{"formula": "DyAgO2", "sg": "R-3m", "xc": "r2SCAN", "remark": "4f moments left out", "net moment [μB/atom]": 0.00}
{"formula": "BaIr2Si2", "sg": "P21/c", "xc": "r2SCAN", "net moment [μB/atom]": 0.00}
{"formula": "Y(CO3)2", "sg": "C2/c", "xc": "r2SCAN", "net moment [μB/atom]": 0.11}
{"formula": "Ta4Cu3", "sg": "P6/mmm", "xc": "r2SCAN", "net moment [μB/atom]": 0.00}
{"formula": "Sc3AlC3", "sg": "Pmma", "xc": "r2SCAN+rVV10", "net moment [μB/atom]": 0.00}
{"formula": "Ir2B", "sg": "P63/mmc", "xc": "LDA", "net moment [μB/atom]": 0.00}
{"formula": "Sc3Ag4Al4", "sg": "Immm", "xc": "r2SCAN", "net moment [μB/atom]": 0.00}
{"formula": "Sc2BiTe", "sg": "R-3m", "xc": "r2SCAN", "net moment [μB/atom]": 0.00}
{"formula": "BaNiO2", "sg": "Cmcm", "xc": "r2SCAN+U", "net moment [μB/atom]": 0.00}
{"formula": "ZrNbGa", "sg": "I4/mmm", "xc": "r2SCAN", "net moment [μB/atom]": 0.00}
{"formula": "Nd2MgSnO6", "sg": "P21/c", "xc": "r2SCAN+rVV10", "remark": "4f moments left out", "net moment [μB/atom]": 0.00}
{"formula": "Hf3Ru3SiP2", "sg": "P-62m", "xc": "r2SCAN", "net moment [μB/atom]": 0.00}
{"formula": "ScHf", "sg": "P-6m2", "xc": "r2SCAN", "remark": "the magnetic order is undecided", "net moment [μB/atom]": 0.11}
{"formula": "La8ReZn7C8", "sg": "Cm", "xc": "r2SCAN", "net moment [μB/atom]": 0.00}
{"formula": "2H-lanthanum(II) bromide", "xc": "r2SCAN+rVV10", "remark": "the magnetic order is undecided", "net moment [μB/atom]": 0.00}
{"formula": "Tb2Au2Zn15", "sg": "R-3m", "xc": "r2SCAN", "remark": "4f moments left out", "net moment [μB/atom]": 0.00}
{"formula": "Ca11(CN2)2N6", "sg": "P42/mnm", "xc": "r2SCAN", "net moment [μB/atom]": 0.00}
{"formula": "double perovskite Ba2ZnMoO6", "xc": "r2SCAN+U", "net moment [μB/atom]": 0.00}
{"formula": "lithium metaantimonate", "sg": "R-3", "xc": "r2SCAN", "net moment [μB/atom]": 0.00}
{"formula": "Cr3Al2B4", "sg": "Immm", "xc": "r2SCAN", "net moment [μB/atom]": 0.00}
{"formula": "Fe3Al2", "sg": "R-3m", "xc": "r2SCAN", "net moment [μB/atom]": 1.26}
{"formula": "Sr3CaCl4F4", "sg": "P4mm", "xc": "HSE06", "net moment [μB/atom]": 0.00}
{"formula": "defect chalcopyrite HgAl2Te4", "xc": "HSE06", "net moment [μB/atom]": 0.00}
{"formula": "magnesium difluoride", "sg": "Pbca", "xc": "r2SCAN", "net moment [μB/atom]": 0.00}
{"formula": "FePt2Cu", "sg": "I4/mmm", "xc": "r2SCAN", "net moment [μB/atom]": 1.01}
{"formula": "Mn4FeAl5", "sg": "P4/mmm", "xc": "r2SCAN", "net moment [μB/atom]": 0.00}
{"formula": "calcite-type scandium orthoborate", "xc": "r2SCAN", "net moment [μB/atom]": 0.00}
{"formula": "In2BiSe", "sg": "I41/amd", "xc": "r2SCAN+rVV10", "net moment [μB/atom]": 0.00}
{"formula": "Cu2InAlSe2S2", "sg": "P1", "xc": "r2SCAN+rVV10", "net moment [μB/atom]": 0.00}
{"formula": "Sc3TaN4", "sg": "Cmmm", "xc": "r2SCAN+rVV10", "net moment [μB/atom]": 0.00}
{"formula": "Mg2Si5N8", "sg": "Cc", "xc": "r2SCAN", "net moment [μB/atom]": 0.00}
{"formula": "CdAlSbS", "sg": "Pna21", "xc": "r2SCAN", "net moment [μB/atom]": 0.00}